Simulation summary

| Formula | Symmetry | Theory | Result |
|---|---|---|---|
| Li2 Rb1 Sb1 | Pmmn, No. 59 | r2SCAN+rVV10 shifted to the HSE06 gap | long-wavelength index of refraction 2.47; ε_inf 6.09; index of refraction n for 589 nm light 2.95; long-wavelength birefringence 0.029; birefringence value (Δn) at λ = 589 nm 0.219; photon energy at which the direct absorption coefficient reaches 1 μm⁻¹ 1.95 eV |
| Gd1 Rh1 Si3 | I4mm, No. 107 | DFT (r2SCAN) | PDOS(E_F) of gadolinium 5d orbitals per eV per atom of Gd 0.29; PDOS(E_F) of gadolinium 4f orbitals per eV per atom of Gd 0.072; PDOS(E_F) of rhodium 4d orbitals per eV per atom of Rh 0.25; PDOS(E_F) of silicon 3p orbitals per eV per atom of Si 0.22 |
| NiPt6Ge | Fmmm | DFT (r2SCAN) | occupation n_3d per Ni atom 8.7; normalized first moment of the occupied Ni 3d projected density of states about E_F -1.92 eV; occupation n_5d per Pt atom 9.0; normalized first moment of the occupied Pt 5d projected density of states about E_F -3.33 eV; occupation n_4s per Ge atom 1.4; normalized first moment of the occupied Ge 4s projected density of states about E_F -9.98 eV |
| Fe4 Ir1 Ni1 | P21/m, No. 11 | DFT (r2SCAN) | DOS(E_F) 0.67 per eV per atom |
| Ga1 Pr1 Pt1 | Pnma, No. 62 | DFT (r2SCAN) | stiffness matrix element C44 46.1 GPa; stiffness matrix element C55 19.1 GPa; stiffness matrix element C66 25.8 GPa |
| Na1 S6 U1 Y2 | R3, No. 146 | r2SCAN+rVV10 | μ_U 1.19 μ_B |
| C1 Hf1 O1 Zr1 | R3m, No. 160 | DFT (r2SCAN) | DOS(E_F) 0.25 per eV per atom |
| CaMnCmTiO6 | Pc | r2SCAN+U | V/N 11.5 Å³ per atom |
| BaCaNi3Ge2 | Pmma | DFT (r2SCAN) | bare Drude plasma energy 2.57 eV; lowest principal unscreened plasma frequency 1.04 eV; lowest plasmon excitation energy 12.11 eV; negative of the ratio of the real to the imaginary part of the permittivity at 633 nm 0.16; solar absorptivity of the opaque material 45 %; daylight transmission at 10 nm thickness 34 % |
| Nb1 S1 Se1 | P-3m1, No. 164 | r2SCAN+rVV10 | ΔE_f -1.12 eV atom⁻¹ |
| Co3 Nb1 Ti2 | Imma, No. 74 | DFT (r2SCAN) | PDOS(E_F) of titanium 3d orbitals per eV per atom of Ti 0.67; PDOS(E_F) of niobium 4d orbitals per eV per atom of Nb 0.74; PDOS(E_F) of cobalt 3d orbitals per eV per atom of Co 0.21 |
| Cl6 Ge1 Rb2 Sr1 | P21/c, No. 14 | r2SCAN+rVV10 | average QTAIM charge of Rb 0.87 e; average QTAIM charge of Sr 1.61 e; average QTAIM charge of Ge 1.21 e; average QTAIM charge of Cl -0.76 e |